Compound & Case & Method & Remark & Result \\
\hline
CH$_3$CH$_2$CH$_2$* → CH$_3$CHCH$_2$* + H* on the N-terminated ε-TaN(10-11) surface & - & rev-vdW-DF2 & not checked against measurements & ΔE$_{rxn}$ (species adsorbed separately) -0.85 eV \\
conversion of adsorbed Ir(CH$_2$CHCH$_2$)(CO)$_3$ and adsorbed hydrogen into adsorbed Ir(CO)$_3$ and adsorbed CH$_3$CHCH$_2$ on Al/Ir-terminated IrAl(110) & - & optB88-vdW//rev-vdW-DF2 & this method puts whole depositions too far uphill & ΔE$_{rxn}$ (species adsorbed separately) -0.24 eV \\
Si$_{0.5}$Ge$_{0.5}$(100)-(2×1) slab with every dimer atom bonded to a single Cl & etch step (*Ge)(*Si)SiCl2 + HCl(g) → (*Si)SiCl3 + *GeH (HCl breaking the Si-Ge back bond; once the site has reacted with 1 Cl2), lateral cell area of 1.22 nm² & r²SCAN+rVV10 & not checked against measurements; includes the strain of a crowded layer; one random arrangement of the alloy; other bonds change too & reaction energy from the separated reactants to the product 0.36 eV \\
clean adatom-covered Si(111)-(2×2) surface & reaction PH3(g) → PH2* + H* (dissociative adsorption; PH2 goes to the Si rest atom and H to the Si adatom) at an adatom and the nearest rest atom (bare Si and bare Si), 1.54 nm² slab cell & RPBE//r²SCAN+rVV10 & not checked against measurements & reaction energy relative to the separated reactants -1.43 eV \\
the reaction Nb(CH3)2Cl* → Nb(CH3)Cl* + CH3* on Si-terminated NbSi2(10-12) & - & r²SCAN+rVV10//rev-vdW-DF2 & this method puts whole depositions too far uphill; the surface itself rearranges & ΔE$_{rxn}$ (species adsorbed separately) -0.70 eV \\
low-cristobalite SiO$_2$(101) with 4.9 single silanol groups per square nanometre & reaction O-Mo(NMe2)3* → O-MoH(NMe2)2* + MeN=CH2 (β-hydride elimination; following O-H* + Mo(NMe2)4 → O-Mo(NMe2)3* + HNMe2; the grafted Mo is bonded to one O of the surface), 1.63 nm² slab cell & r²SCAN+rVV10 & not checked against measurements & pre-desorption reaction energy (to adsorbed products) 0.50 eV \\
clean C54-TiSi$_2$(001) surface & reaction MoCl5 → MoCl4* + Cl* at a full inhibitor layer of trimethoxy(propyl)silane (bound by Si(nPr)(OMe)3 → SiC5H13O2* + CH3O*; 1.3 per nm²), less one molecule per cell,, lateral cell area: 1.57 nm² & rev-vdW-DF2//r²SCAN+rVV10 & not checked against measurements; the slab has a lower form & reaction energy to the adsorbed products, relative to the separated reactants -7.65 eV \\
step Co(CH$_2$CHCH$_2$)(CO)$_3$* + H* → Co(CO)$_3$* + CH$_3$CHCH$_2$* on CoSi$_2$(111) with Si termination & - & rev-vdW-DF2 & this method puts whole depositions too far uphill; an adsorbed state has a lower form, perhaps behind a barrier & ΔE$_{rxn}$ (species adsorbed separately) -1.55 eV \\